## Ba2Pt2Ag in No. 71
r2SCAN results
principal EFG component V_zz at the Ba site: 9.36 ×10²¹ V/m²
η_Q(Ba): 0.83
Ba quadrupolar coupling constant C_Q (absolute value): 53.4 MHz
Ba NQR frequency ν_NQR (highest line): 29.6 MHz
principal EFG component V_zz at the Ag site: -16.7 ×10²¹ V/m²
η_Q(Ag): 0.68

## CuAgAl in No. 107
r2SCAN results
reflectance at a wavelength of 450 nm: 56 %
reflectance at a wavelength of 550 nm: 55 %
reflectance at a wavelength of 633 nm: 66 %
reflectance at a wavelength of 650 nm: 69 %

## Sc2Pt2Sn in No. 15
r2SCAN results
principal EFG component V_zz at the Sc site: -1.47 ×10²¹ V/m²
η_Q(Sc): 0.78
Sc quadrupolar coupling constant C_Q (absolute value): 7.83 MHz
Sc NQR frequency ν_NQR (highest line): 1.57 MHz
principal EFG component V_zz at the Sn site: -3.03 ×10²¹ V/m²
η_Q(Sn): 0.01

## CsLiZrBr6 in No. 163
r2SCAN+rVV10 shifted to the HSE06 gap results
n(E ⊥ c) at 589 nm: 1.87
refractive index at 589 nm for light polarized along c: 1.86

## Mg2MnTaO6 in No. 11
r2SCAN+U results
average spin moment m_s per Mn site including the moments it induces: 4 Bohr magnetons

## Rb2Ac2NpS6 in No. 12
r2SCAN+rVV10 results
principal EFG component V_zz at the Rb site: -3.70 ×10²¹ V/m²
η_Q(Rb): 0.17
Rb quadrupolar coupling constant C_Q (absolute value): 11.9 MHz
Rb NQR frequency ν_NQR (highest line): 6.00 MHz
principal EFG component V_zz at the Ac site: 20.6 ×10²¹ V/m²
η_Q(Ac): 0.08

## AgBSe2 in No. 2
r2SCAN with spin–orbit coupling results
hole-band spin splitting: 0.00 meV
valence-band spin-splitting coefficient α: 0.00 eV Å
conduction-band spin splitting: 0.00 meV
k-linear conduction-band spin-splitting coefficient: 0.00 eV Å

## La2IrSn2 in C2/m
r2SCAN results
imaginary dielectric function ε_2 (interband only) at 0.5 eV: 45
imaginary dielectric function ε_2 (interband only) at 0.75 eV: 37
imaginary dielectric function ε_2 (interband only) at 1 eV: 27
imaginary dielectric function ε_2 (interband only) at 1.25 eV: 22
imaginary dielectric function ε_2 (interband only) at 1.5 eV: 19
imaginary dielectric function ε_2 (interband only) at 2 eV: 14

## Co2NiPdAl4 in R-3m
r2SCAN results
minimum cobalt–aluminum bond distance d_min: 2.46 Å
minimum nickel–aluminum bond distance d_min: 2.46 Å
minimum palladium–aluminum bond distance d_min: 2.55 Å

## Tl2CeAg2Se4 in No. 12
r2SCAN+rVV10 results
electron effective mass m*: 44.00 mₑ

## Ba3Ca2Ge2N6 in No. 15
r2SCAN results
C46: -4.4 GPa

## Ca5Bi3O in No. 140
HSE06 results
theoretical band gap including spin-orbit coupling: 0.00 eV

## Zn2V4O9 in No. 2
r2SCAN+U results
E_f: -2.25 eV atom⁻¹

## C28H34CuN4O6 in No. 2
r2SCAN+rVV10 results
minimum hydrogen–oxygen bond distance d_min: 0.99 Å
minimum nitrogen–hydrogen bond distance d_min: 1.03 Å
minimum hydrogen–carbon bond distance d_min: 1.08 Å
minimum carbon–oxygen bond distance d_min: 1.26 Å
minimum nitrogen–carbon bond distance d_min: 1.34 Å
d_NN(C–C): 1.38 Å

## LaAcNi2Sb2 in P-3m1
r2SCAN results
real permittivity ε′ at 633 nm: 2.3
imaginary part of the dielectric function at 633 nm: 14

## TlZnSbSe3 in No. 11
r2SCAN+rVV10 results
E_f: -0.49 eV atom⁻¹